Calculated properties

Compound & Case & Theory & Remark & Result \\
\hline
an N vacancy with added O near the interface of SiO2 on the polar faces of GaN & 1.3 Å into the GaN from interface 1, the Ga face, (0001), of GaN against SiO2 & HISS & one site in one model; the same calculation in HSE06 missed its lab check & (+1/0) charge transition level above the VBM of GaN 3.22 eV; (0/-1) charge transition level above the VBM of GaN 3.55 eV \\
Ga dangling bond (backed by three N) with Si in place of the Ga near the interface of Si3N4 on the polar faces of GaN & 0.6 Å deep in GaN, interface 1, Ga-face (0001) GaN/Si₃N₄ & HISS & one site in one model; the same calculation in HSE06 missed its lab check & (+1/0) charge transition level above the VBM of GaN 2.92 eV \\
near-interface O vacancy in Al₂O₃/GaN(0001) & 4.8 Å into amorphous Al₂O₃ from interface 1 (Ga face, (0001), of GaN), site bonded to 3 Al & HSE06 & one site in one model; a lower structure may be missing; this method missed its lab check & (+2/0) charge transition level above the VBM of GaN 2.05 eV; thermodynamic transition level (+2/0), energy below the conduction band edge of GaN 1.16 eV; (+2/0) charge transition level above the VBM of amorphous Al₂O₃ 2.98 eV; thermodynamic transition level (+2/0), energy below the conduction band minimum of amorphous Al₂O₃ 2.46 eV \\
N vacancy near the interface of pseudomorphic Al₀.₂₅Ga₀.₇₅N on GaN(0001) & GaN side of interface 2, the N-face (0001̄) of GaN facing Al₀.₂₅Ga₀.₇₅N, 0.9 Å in, 1 Al and 3 Ga neighbours & HISS & one site in one model; a metastable level in HSE06; the same calculation in HSE06 missed its lab check & (+3/+2) charge transition level above the VBM of GaN 1.03 eV; (+2/+1) charge transition level above the VBM of GaN 0.87 eV \\